| Formula | Symmetry | System | experimental value | Functional | Remark | Result |
|---|---|---|---|---|---|---|
| ScBr | R-3m | - | - | r²SCAN+rVV10 | the magnetic order is undecided | largest atom-resolved magnetic moment 0.41 μB; spontaneous magnetization 0.19 T; unsigned degree of spin polarisation at EF 70 %; energy of the lowest non-ferromagnetic order relative to the ferromagnetic state 1 meV per magnetic atom |
| Fe4Ni5Zn | Pmmm | (001) surface | - | r²SCAN | - | Ead (intact H2S, r2SCAN) -0.95 eV |
| orthorhombic Cu3Sn | #59 | - | density = 8.9 g/cm³ (orthorhombic Cu3Ti type) | BEEF-vdW | - | crystallographic density Dx 8.55 g/cc; formation energy ΔEcp relative to the most competing phases 11 meV/atom; N(EF) 0.28 per eV per atom |
| CaNiSi3 | Cmmm | - | - | r²SCAN | - | cell volume per atom 16.6 Å³/atom |